HSE06 on r²SCAN geometries run on amorphous Ga-Zn oxide (Ga:Zn = 5:1), O atom (neighbours Ga at 1.84 Å (which has 3 O), Ga at 1.86 Å (4 O), Zn at 2.04 Å (5 O); 3.13 Å from the defect) at an O vacancy holding one H (charge 0; as H on metal; the missing O was bonded to 3 Ga; nearest metals Ga at 1.5 Å, Ga at 2.9 Å, Ga at 3.1 Å, Ga at 3.2 Å and Ga at 3.3 Å) (remark: a learned potential made the glass; this form is never the stable one in HSE06) finished: l = 0 component of the spin population in the atom's PAW augmentation sphere = 0.007 electrons, p spin population ρp inside the atom's PAW sphere = 0.065 electrons
HSE06 run on wurtzite gallium(III) nitride (P63mc), Fe–Sn complex (Fe_{Ga}–Sn_{Ga}), charge 0, spin 2, about Cs symmetry, nucleus: Ga with 4 N at 1.92 to 1.96 Å, 3.26 Å from the atom with the most spin, mean of 2 alike finished: ⁶⁹Ga quadrupole coupling constant = 6.32 MHz, EFG asymmetry parameter η = 0.54, Voronoi spin population of the atom = 0.004 electrons, local s-channel spin population (PAW-sphere projection) = 0.001 electrons, p contribution to the site's PAW-sphere spin magnetisation = 0.002 electrons, d-orbital spin population in the atom's PAW sphere = 0.001 electrons
r²SCAN+rVV10 run on 4H-SiC(0001):H (one H per top Si atom) following adsorption of 6.1 HCl per square nanometre, 0.98 nm² supercell (remark: a rebuilt layer, which a real surface needn't reach; from a provisional projection; on the hexagonally stacked one of this polytype's two terraces) finished: baseline mean ICOHP per surviving Si–C back bond, prior to modification, surface Si that goes on to bond 1 added H = -7.10 eV, final-state average ICOHP of the unbroken back bonds to C of surface Si atoms having 1 added H neighbors = -7.10 eV
RPBE//rev-vdW-DF2 run on the reaction AlH(CH3)2* → AlH(CH3)* + CH3* on Al/Ir-terminated IrAl(110) precovered with 15.6 Ir per nm², 1.02 nm² cell (remark: this method puts whole depositions too far uphill; a bond is so stretched that an adsorbate may be little more than its pieces; a pose with a barely broken bond is lower; an adsorbed state may be short-lived; it may split as it lands) finished: reaction energy E_rxn, non-interacting separate adsorbates = -0.86 eV
RPBE on r²SCAN geometries run on Os (osmium) (P63/mmc), fluorine interstitial at the I2 intrinsic stacking fault on the (0001) plane (remark: not checked against measurements) finished: minimum segregation energy over the fault sites (E_seg < 0 when bound) = -2.182 eV
rev-vdW-DF2 run on Ni(CH2CHCH2)2 adsorbed on Ni-terminated δ-Ni2Si(100) (axes b < a < c) precovered with 22.9 Ni per nm², supercell area of 1.05 nm² (remark: this method missed its lab check on clean surfaces; close to its periodic image, so may depend on the cell's size; an adsorbed state may be short-lived) finished: binding energy to the surface (negative if bound) = -3.64 eV, ΔΔE_ads vs. clean surface (positive = weaker binding) = -0.59 eV
PBEsol run on AlN(0001), with NH2 on three in four of the top Al atoms and NH3 on the rest, band of the wag of NH2 bonded to Al (mixed with the torsion of NH2 bonded to Al; the 3rd highest in wavenumber of 4 such; 3 modes per cell), 1.0 nm² cell (remark: the slab has an unscreened polarization field) finished: mean harmonic wavenumber weighted by IR intensity = 610 cm⁻¹
r²SCAN ΔSCF on r²SCAN+rVV10 geometries run on bare wurtzite ZnO(10-10), surface Zn atom (bonded to 3 O, and to F of the adsorbate; level with the adsorbate-free surface's top heavy atom) beside the adsorbed product of the step WF6 → WF5* + F*, coverage 0.75 per nm² (remark: its lab check passed, but had no case like this; its calibration, in a metal, may not carry over; the product may have lower forms) finished: BE(Zn 2p3/2) relative to E_vac of the surface prior to adsorption (single-line experimental calibration) = 1026.36 eV
HSE06 run on Al4Sb3As (P-43m), Au on Al's site, an ordered alloy, with the pure elements as reservoirs (remark: not checked against measurements) finished: defect formation energy at mid-gap = 1.83 eV, preferred defect charge q with the electron chemical potential at mid-gap = -1 e, E_form at the VBM (q = 0) = 2.11 eV, E_form at the VBM (q = -1) = 2.54 eV, E_form at the VBM (q = -2) = 3.44 eV
PBEsol on HSE06 geometries run on baddeleyite-type hafnia, La–Li complex (La_{Hf}–Li_{i}), charge +2, spin 1, about C1 symmetry, nucleus: La with 7 O at 2.29 to 2.44 Å, part of the defect, 2.38 Å from the atom with the most spin (remark: the isotropic part lacks core polarization) finished: isotropic hyperfine constant a_iso of ¹³⁹La = 65.7 MHz, axial component T of the ¹³⁹La A-tensor (A∥ = a_iso + 2T) = -19.9 MHz
harmonic transition-state theory on RPBE//rev-vdW-DF2 run on the reaction SiBrI2* → SiI2* + Br* on Sc/Si-terminated ScSi(010) (axes c < a < b) (remark: the saddle is mainly another motion than the bond's breaking; a reactant or product has no intact minimum; further bonds break past the saddle) finished: log10(k1/s⁻¹), forward step, T = 200 °C = 12.2, log10(k1/s⁻¹), forward step, T = 300 °C = 12.2, log10(k1/s⁻¹), forward step, T = 400 °C = 12.3
HSE06 run on interstitial N near the interface of SiO2 on Si(001) (model 2), 1.3 Å into the Si from interface 1, bonded to 3 Si at charge +1, bonded to 3 Si at charge -1 (remark: one site in one model; the defect moves or rebonds away from this site; this method missed its lab check) finished: isotropic Si-29 hyperfine coupling constant of the atom with the largest spin density, charge state 0 = -115.1 MHz
r2SCAN run on amorphous In-Zn mixed oxide with a molar In-to-Zn ratio of 1:2, O atom (bonded to 1 In and 3 Zn; 3.93 Å from the defect) at an O vacancy (charge +2; the missing O was bonded to 2 In and 2 Zn; nearest metals Zn at 2.2 Å, In at 2.5 Å, In at 2.6 Å, Zn at 2.7 Å and Zn at 3.1 Å) (remark: not checked against measurements; a learned potential made the glass; without the cell's charged background, about 0.2 eV higher per unit of positive charge; with the core hole its sign may differ) finished: O 1s XPS binding energy shift (initial-state approximation) referenced to the mean of all O sites in the defect-free film = 0.09 eV, defect-induced initial-state shift in the O 1s binding energy of the same atom = 0.26 eV
r2SCAN run on diamond cubic silicon, Sn–Zn complex (Sn_{Si}–Zn_{Si}), total magnetic moment 1 μB for q = -1 and 0 μB for q = -2 (remark: such values missed their lab check) finished: PL band width W(0 K) for hole capture by the -2 state = 0.12 eV
LAK on r²SCAN geometries run on amorphous In-Ga-Zn-O (In:Ga:Zn = 2:3:1), Zn atom (bonded to 4 O at 1.90 to 1.97 Å), sample 3, generated by quenching, no defect introduced (remark: such values missed their lab check; a learned potential made the glass) finished: ⁶⁷Zn NQCC (C_Q) = 24.4 MHz
optB86b-vdW run on a 3-layer stack of InSe in AbbA BaaB AbbA stacking, sites lettered from the bottom, anions in capitals (remark: not checked against measurements; sensitive to the choice of valence shells) finished: interlayer binding energy per interface = 18.51 meV/Å^2
LDA run on Hf0.5Zr0.5O2:Ba (Pca2₁, 3.12% cation-site substitution, 1.56% of O sites vacant for charge balance), film orientation (001), biaxial strain +1%, one Zr16Hf15BaO63 SQS, switching path: uniform, polar ↔ spacer layer swap (remark: the same calculation in r2SCAN+rVV10 missed its lab check; real films switch at far lower fields) finished: theoretical intrinsic coercivity from the steepest slope of the polarization-reversal path, forward = 17.2 MV/cm, intrinsic Ec from the steepest slope of the path (backward) = 10.2 MV/cm
r²SCAN+rVV10 on rescaled r²SCAN geometries run on TiN (titanium mononitride) (Fm-3m), P bound to the N vacancy, P in 6-fold Ti coordination (remark: not checked against measurements; the small cell strains the interstitial, raising its energy) finished: binding energy of interstitial phosphorus to the vacancy excluding ZPE (positive for attraction) = 7.11 eV, Eb(P–vacancy) for interstitial P (positive = bound, incl. r²SCAN ZPE) = 7.11 eV
ωB97M-V/SMD//B3LYP-D4 run on Si–C bond cleavage by H3PO4 in the low-k organosilicate cluster model Si(OH)F2-CH3 in aqueous solution, associative attack at 1 molar etchant, with 3 more water molecules included explicitly (remark: this method missed its lab check) finished: electronic energy of the pre-reaction complex with respect to the separated reactants = -37.2 kJ mol⁻¹, relative electronic energy of TS1 (Si–O bond forming, separated reactants = 0) = -15.6 kJ mol⁻¹, electronic energy of the adduct intermediate relative to the separated reactants = -22.5 kJ mol⁻¹, electronic energy of the second transition state (Si–C bond breaking with 2 hydrogen transfers) with respect to the isolated reactants = 99.9 kJ mol⁻¹, electronic energy of the post-reaction complex with respect to the separated reactants = -103.1 kJ mol⁻¹
r2SCAN run on interstitial Ir in amorphous Y2O3, defect charge +1, energetically preferred site of each cell, arithmetic mean over cells (remark: a learned potential made the glass) finished: QB(Ir) = 0.33 e, net magnetic moment (spin) = 0.0 Bohr magnetons
CCSD(T)//ωB97X-D3(BJ) run on gas-phase ion-pair formation e⁻ + WO2Et2 → W(O)Et2⁺ (rearranged) + O⁻ + e⁻ (remark: not checked against measurements) finished: thermochemical threshold at 0 K = 12.79 eV
r2SCAN run on substitutional B on the Si site near the Si(001) surface covered with Si4O5N2, 1.1 Å deep in Si, measured from interface 1 (remark: one site in one model; the same calculation in HSE06 missed its lab check) finished: Fermi energy relative to the Si VBM at which charge states +1 and -1 are equally stable = 0.37 eV
r²SCAN on HSE06 geometries run on β-Ga2O3 (C2/m), Ag on Ga's site, charge -1, spin 1/2, on the Ga site with 6 O at a mean 2.00 Å, about C1 symmetry, nucleus: O with 3 Ga at 1.85 to 2.07 Å and 1 Ag at 2.14 Å, 2.14 Å from the atom with the most spin (remark: in a test radical the isotropic part was over 25% off the all-electron value) finished: isotropic hyperfine interaction with the oxygen-17 nucleus = -59.1 MHz, ¹⁷O anisotropic hfi parameter (A∥ − a)/2 = -22.8 MHz
rev-vdW-DF2//r²SCAN+rVV10 run on F-terminated α-Al2O3(0001) (15.3 F/nm²), ligand transfer F* + SiBr4 → Br* + SiFBr3, which hands Br to a top Al atom (originally bonded to 3 O and 3 F), 1.37 nm² supercell (remark: r2SCAN+rVV10 missed its lab check on barriers; a higher saddle may lie on the way; a surface atom is also pulled from its site) finished: intrinsic barrier from the adsorbed state = 2.88 eV, energy of the transition state relative to the isolated reactants = 2.57 eV, transition-state energy relative to the adsorbed products = 0.85 eV, highest overall barrier between any state and a later state, with the desorption step counted = 2.88 eV